Calculated properties

Compound & Space group & Case & Method & Hf-site substitutional solution enthalpy of Ga [eV] & Heat of solution of gallium on the hafnium sublattice at the solubility limit [eV] & Volume change per Ga atom substituting for Hf [Å³] \\
\hline
rhombohedral CHf5N4 & #166 & dilute limit of Ga doping & DFT-r2SCAN & 2.07 & 2.07 & -2.2 \\